Within r²SCAN, Pd3 Y7 [P63mc, No. 186] is found to have a C11 of 90.9 GPa, a C12 of 46.8 GPa, a C13 of 42.9 GPa, a C33 of 77.2 GPa and a C44 of 15.8 GPa. Within HSE, C7H3Cl2NO4 [P-1, No. 2] is found to have a theoretical band gap Eg of 3.36 eV.